With HSE06+D3, we obtain for Sb2STe2 in P2/m (-2% uniaxial strain along [010]) a strong-absorption onset (α = 10 μm⁻¹) of 1.168 eV, a reflectivity at 589 nm of 56.48 %, a real part of the complex refractive index at 589 nm of 5.216, an imaginary part of the refractive index at 589 nm of 3.051, a real part of the complex refractive index at 193 nm of 1.155 and an imaginary part of the refractive index at 193 nm of 1.804.